Calculated properties

Compound, Space group, System, Functional, Remark, Result
Ag1 As1 Bi1 I1(11-20) surface, R3m, 10.4 Å thick, DFT (PBE), "doubtful: the cells may differ in a second way, such as a distortion that only some of them made, so their differences needn't come from the stated change", surface energy per unit area 0.08 J/m2
fcc palladium, -, "neutral O in an interstitial position (O_{i}), 27-atom supercell", DFT-LDA, doubtful, N(E) within ~0.4 eV of EF 1.514 states/eV per atom
Hf1 O6 Sr2 Ti1(100) surface, I4/m, 5.6 Å thick, PBE+U, -, VBM depth below vacuum 4.99 eV
Au5 Mn2, C2/m, -, DFT (PBEsol), -, minimum interatomic distance 2.761 Å